LDA (VWN) gives tetragonal CoNi3Pt2Si6 [P4mm] ((001) biaxial strain, ε = +1%) a density of states within about 0.4 eV of the Fermi level of 0.290 states/eV per atom.